Calculated properties

* BaCa₂O₃ (space group Immm, #71): Hartree-Fock+SOC lowest optical phonon at the zone centre (negative if imaginary) -30.83 cm⁻¹
* Ag₅Mg (space group R32, #155): r2SCAN meta-GGA lowest optical phonon at the zone centre (negative if imaginary) 72.75 cm⁻¹
* Li₂GeSe₂Te (space group Imm2, #44), +1.5% (001) biaxial strain: DFT (PBEsol) lowest optical phonon at the zone centre (negative if imaginary) 51.77 cm⁻¹
* InGa₅P₃Bi₃ (space group P3m1, #156): r2SCAN meta-GGA lowest optical phonon at the zone centre (negative if imaginary) 18.27 cm⁻¹
* ordered In₀.₂₅Ga₀.₂₅Al₀.₅P₀.₅Sb₀.₅ (space group P2, #3), +2.4% (001) biaxial strain: DFT (PBEsol) lowest optical phonon at the zone centre (negative if imaginary) 53.43 cm⁻¹
* YSH (space group P6₃/mmc, #194), same cell size and shape as CeSH: DFT (PBEsol) lowest optical phonon at the zone centre (negative if imaginary) 112.5 cm⁻¹
* KSr2AsO (space group P4/mmm): r2SCAN meta-GGA lowest optical phonon at the zone centre (negative if imaginary) 24.16 cm⁻¹
* Mg₂GeSe₄ (space group Fd-3m, #227), external pressure of 1.5 GPa: DFT (PBEsol) lowest optical phonon at the zone centre (negative if imaginary) 49.16 cm⁻¹
* CH4 (space group I-43m), at 2 GPa: PBEsol+D3(BJ) lowest optical phonon at the zone centre (negative if imaginary) 249.3 cm⁻¹
* MnFe₂In (space group Fm-3m, #225): DFT-LDA (remark: not the ground state; doubtful) lowest optical phonon at the zone centre (negative if imaginary) 199.2 cm⁻¹
* ScCu2Al (space group Fm-3m): r2SCAN meta-GGA lowest optical phonon at the zone centre (negative if imaginary) 119.7 cm⁻¹, electron-phonon coupling constant λ 0.302, electrons' mean free path at 300 K 10.19 nm
* ordered Cd₀.₂₅Hg₀.₅Zn₀.₂₅Te (space group P-4m2, #115), (110) in-plane biaxial strain of +2%, no out-of-plane cell relaxation: r2SCAN meta-GGA lowest optical phonon at the zone centre (negative if imaginary) 22.92 cm⁻¹
* wurtzite InAs (space group P63mc), +1.6% uniaxial strain along [0001], other dimensions held: DFT (PBEsol) lowest optical phonon at the zone centre (negative if imaginary) 40.41 cm⁻¹
* CdSnSiO5 (space group C2/c), at 16 GPa: r2SCAN meta-GGA lowest optical phonon at the zone centre (negative if imaginary) 14.89 cm⁻¹
* LiFeBr₄ (space group I-4, #82), same cell size and shape as LiFeCl₄: HISS (remark: doubtful: it relaxed to a cell whose proportions differ from the given one's by over 8%) lowest optical phonon at the zone centre (negative if imaginary) 42.43 cm⁻¹
* Y₃RuZn₂ (space group P4/mmm, #123): r2SCAN meta-GGA lowest optical phonon at the zone centre (negative if imaginary) 72.78 cm⁻¹